Computed values

With RPBE, we obtain for C solute atom at a CSL interface of Cu(111) and W(110) (one solute atom per 1.11 nm², matched at 10:8 surface cells, rotated by 5.3°, W strained by -0.3% and -2.3%) (remark: not checked against measurements; an idealized interface, with no sites tried inside the W) an impurity segregation energy at the preferred site with respect to an interstitial position in bulk Cu (negative = exothermic) of -1.96 eV.